Computed values

Task: estimate the r²SCAN+rVV10 result for Sn2SSe in Pmn21.
Answer: E_form -0.5 eV atom⁻¹

Task: estimate the PBE result for monoclinic ordered Sn0.25Si0.75O2 in C2/m.
Answer: E_form -2.2 eV atom⁻¹

Q: What does LDA give for Ge2SbSe2I3 in Cmcm (remark: doubtful: it includes the strain energy of another functional's geometry)?
A: The E_form is -0.4 eV atom⁻¹.

Task: estimate the MACE-MPA-0+D3(BJ) (machine-learned potential) result for monoclinic AgH4SbO4 in P2/m.
Answer: E_form -1.0 eV atom⁻¹